First-principles data

At the r2SCAN level, Cr1 Mn1 Si2 Y1 [I-4m2, #119] shows a volume-specific absorption cross-section σ_abs/V of a small sphere in H₂O (400–700 nm) of 12 μm²/μm³ and a volume-specific absorption cross-section σ_abs/V of a small sphere in H₂O (700–1350 nm) of 4.2 μm²/μm³. According to r2SCAN, Al1 Pd1 Rh1 Sc1 [F-43m, #216] has a volume-specific absorption cross-section σ_abs/V of a small sphere in H₂O (400–700 nm) of 21 μm²/μm³ and a volume-specific absorption cross-section σ_abs/V of a small sphere in H₂O (700–1350 nm) of 7.5 μm²/μm³. According to r2SCAN, Al4 Au3 La2 Rh1 [P-4m2, #115] has a volume-specific absorption cross-section σ_abs/V of a small sphere in H₂O (400–700 nm) of 23 μm²/μm³ and a volume-specific absorption cross-section σ_abs/V of a small sphere in H₂O (700–1350 nm) of 6.2 μm²/μm³. According to r2SCAN, Ca2 P1 Pd1 [P2_1/m, #11] has a volume-specific absorption cross-section σ_abs/V of a small sphere in H₂O (400–700 nm) of 17 μm²/μm³ and a volume-specific absorption cross-section σ_abs/V of a small sphere in H₂O (700–1350 nm) of 4.6 μm²/μm³. At the r2SCAN level, As2 Pd3 Pt1 [Cmc2_1, #36] shows a volume-specific absorption cross-section σ_abs/V of a small sphere in H₂O (400–700 nm) of 17 μm²/μm³ and a volume-specific absorption cross-section σ_abs/V of a small sphere in H₂O (700–1350 nm) of 4.4 μm²/μm³. According to r2SCAN, ScTiN2 [P4/mmm] has a volume-specific absorption cross-section σ_abs/V of a small sphere in H₂O (400–700 nm) of 17 μm²/μm³ and a volume-specific absorption cross-section σ_abs/V of a small sphere in H₂O (700–1350 nm) of 24 μm²/μm³. According to r2SCAN, Y3SbS2 [P-3m1] has a volume-specific absorption cross-section σ_abs/V of a small sphere in H₂O (400–700 nm) of 26 μm²/μm³ and a volume-specific absorption cross-section σ_abs/V of a small sphere in H₂O (700–1350 nm) of 13 μm²/μm³. According to r2SCAN, Al1 In2 Sr2 [C2/m, #12] has a volume-specific absorption cross-section σ_abs/V of a small sphere in H₂O (400–700 nm) of 16 μm²/μm³ and a volume-specific absorption cross-section σ_abs/V of a small sphere in H₂O (700–1350 nm) of 5.2 μm²/μm³.